Calculated properties

At the r2SCAN level, the 193Ir Mössbauer spectrum of La3Ir3Ga2 (space group Cmcm) shows a mean isomer shift against Ir metal of 1.51 mm/s.

According to r2SCAN, ScRuGa (space group Imma, #74) has a net moment of 0.00 μB/atom.